(1 0 0)-oriented Fe₃AsP₂ surface [P2₁/c] by PET-MAD → machine learning force field (MLFF) energy of nondissociative H₂ adsorption at MLFF-relaxed geometries -0.14 eV
(1 0 0)-oriented Mn₃GaC surface [Pm-3m] by PET-MAD → machine learning force field (MLFF) energy of nondissociative H₂ adsorption at MLFF-relaxed geometries -0.35 eV